We ran rev-vdW-DF2 on the band of the wag of NH2 bonded to Al (mixed with the torsion of NH2 bonded to Al; 5 modes per cell) at the reacting site before the step N-H* + HfCl4 → N-HfCl3* + HCl on AlN(10-10), with one NH2 on each top Al and one H on each top N (0.9 nm² cell) (remark: less sure, as it couples to atoms that were held) and found that its intensity-weighted harmonic frequency ΣI_iω_i/ΣI_i is 623 cm-1.